{"formula": "BaCaSn2", "sg": "P21/m", "xc": "r²SCAN", "E_form [eV/atom]": -0.8}
{"formula": "Cu4NiIn3Te8", "sg": "P-4, tetragonal", "xc": "r²SCAN", "E_form [eV/atom]": -0.3}